Simulation summary

Task: estimate the r²SCAN+rVV10 result for one Br atom on free-standing graphene with a V2 defect (remark: r2SCAN+rVV10 missed the one such barrier measured; bonds of the sheet break open; the atom probably desorbs more easily than it passes).
Answer: barrier to pass through the sheet from where it lands 1.85 eV

Task: estimate the r²SCAN+rVV10 result for isolated Cd atom on a suspended pristine 1T-TiS2 monolayer (remark: not checked against measurements).
Answer: barrier to pass through the sheet from where it lands 3.13 eV

Q: What does HSE06+rVV10 on r²SCAN+rVV10 geometries give for Pb single atom + V_S(top) in free-standing 1T-TiS2 monolayer (remark: not checked against measurements; assumes that the spin changes freely)?
A: The barrier to pass through the sheet from where it lands (from above) is 3.55 eV and the barrier to pass through the sheet from where it lands (from below) is 3.51 eV.

Task: estimate the RPBE-D3(0) on r²SCAN+rVV10 geometries result for H/1H-MoS2 (one H atom, pristine free-standing monolayer) (remark: r2SCAN+rVV10 missed the one such barrier measured; the atom probably desorbs more easily than it passes; partly strain, at r2SCAN+rVV10's lattice constant).
Answer: barrier to pass through the sheet from where it lands 0.93 eV

Task: estimate the r²SCAN+rVV10 result for one In atom on free-standing pristine monolayer 1H-MoS2, at 4% biaxial tension (remark: not checked against measurements).
Answer: barrier to pass through the sheet from where it lands 4.56 eV

Task: estimate the HSE06+rVV10 on r²SCAN+rVV10 geometries result for one Re atom on free-standing monolayer 1H-MoS2 with Re in place of one Mo (remark: not checked against measurements; assumes that the spin changes freely).
Answer: barrier to pass through the sheet from where it lands 2.58 eV

Q: What does r²SCAN+rVV10 give for lone cesium atom on a free-standing one-layer h-BN membrane with a 21.8° pentagon/heptagon tilt grain boundary of the N-N bonded type (remark: not checked against measurements; from below, a trap on the path costs more to leave)?
A: The barrier to pass through the sheet from where it lands (from above) is 9.60 eV and the barrier to pass through the sheet from where it lands (from below) is 9.59 eV.

Q: What does HSE06-D3(BJ) on r²SCAN+rVV10 geometries give for one O atom on free-standing monolayer h-BN, 21.8° tilt grain boundary (pentagons and heptagons, B–B bonds) (the defect, once relaxed, is different on its two sides, one of which is termed upper) (remark: r2SCAN+rVV10 missed the one such barrier measured; bonds of the sheet break open; only between two bound sites, not for getting free; leaving the opening costs more; partly strain, at r2SCAN+rVV10's lattice constant)?
A: The barrier to pass through the sheet from where it lands (from above) is 2.21 eV and the barrier to pass through the sheet from where it lands (from below) is 1.38 eV.

Task: estimate the HSE06-D3(BJ) on r²SCAN+rVV10 geometries result for one Se atom on free-standing monolayer h-BN with a 21.8° tilt boundary of pentagons and heptagons, with N-N bonds (the relaxed defect's two sides differ, and one is called the upper) (remark: r2SCAN+rVV10 missed the one such barrier measured; bonds of the sheet break open; the atom probably desorbs more easily than it passes; partly strain, at r2SCAN+rVV10's lattice constant).
Answer: barrier to pass through the sheet from where it lands (from above) 4.26 eV and barrier to pass through the sheet from where it lands (from below) 4.25 eV

Q: What does RPBE-D3(0) on r²SCAN+rVV10 geometries give for one B atom on free-standing monolayer h-BN with a four-atom hole (one N and its three neighbours) whose 6 rim atoms are replaced by O (remark: r2SCAN+rVV10 missed the one such barrier measured; the top is that of leaving the landing site, not of the opening itself; changing places with one of the sheet's atoms may be far easier; partly strain, at r2SCAN+rVV10's lattice constant)?
A: The barrier to pass through the sheet from where it lands is 2.43 eV, the energy relative to the free atom (at the transition state for passing through) is -0.02 eV and the energy relative to an adatom on the pristine sheet (at the transition state for passing through) is 0.55 eV.